Crystal, Symmetry, System, Functional, Result
YAlSi, P-62m, -, SG4, D(E) averaged from about 0.2 eV below to about 0.2 eV above E_F 0.315 states/eV per atom
gray As, R-3m, -3% uniaxial strain along [11-20], HSE06+D3(BJ), "D(E) averaged from about 0.2 eV below to about 0.2 eV above E_F 0.045 states/eV per atom; strain energy 6.430 meV per atom; σ (uniaxial, tension positive) -3.456 GPa"
Nb2AgC, R-3m, -, LAK, D(E) averaged from about 0.2 eV below to about 0.2 eV above E_F 0.479 states/eV per atom; ⟨v_F⟩ 4.662 10⁵ m/s
SrFeCoSi2, I-4m2, "under biaxial strain of +2.25% in the (001) plane, other dimensions fixed", rSCAN, D(E) averaged from about 0.2 eV below to about 0.2 eV above E_F 0.520 states/eV per atom
CeSH, P63/mmc, -, PBEsol+SOC, D(E) averaged from about 0.2 eV below to about 0.2 eV above E_F 2.089 states/eV per atom; largest local magnetic moment (spin contribution) 0.794 μ_B; maximum absolute local orbital moment 0.685 μ_B
MgScInAl, Pmmm, -, OFR2, D(E) averaged from about 0.2 eV below to about 0.2 eV above E_F 0.323 states/eV per atom; ⟨v_F⟩ 7.231 10⁵ m/s
Ca2La4Sn2PN, I4/mmm, -, MS0, D(E) averaged from about 0.2 eV below to about 0.2 eV above E_F 0.529 states/eV per atom
TaAl2, P6/mmm, with the lattice vectors of ZrAl2, DFT-PBEsol, D(E) averaged from about 0.2 eV below to about 0.2 eV above E_F 1.020 states/eV per atom; ⟨v_F⟩ 3.604 10⁵ m/s
SrPt2ZnIn, I-4m2, -, optPBE-vdW, D(E) averaged from about 0.2 eV below to about 0.2 eV above E_F 0.434 states/eV per atom
BaRh, P63/mmc, -, optB86b-vdW, D(E) averaged from about 0.2 eV below to about 0.2 eV above E_F 0.612 states/eV per atom; ⟨v_F⟩ 5.265 10⁵ m/s
RhCuTe4, P2/m, uniaxial strain ε = -1.6% along [100], DFT-PBEsol, "D(E) averaged from about 0.2 eV below to about 0.2 eV above E_F 0.439 states/eV per atom; strain energy 1.073 meV per atom; σ (uniaxial, tension positive) -0.998 GPa"
ordered Sr1.5Ca0.5Zn, P4/mmm, -, DFT (LDA), D(E) averaged from about 0.2 eV below to about 0.2 eV above E_F 0.785 states/eV per atom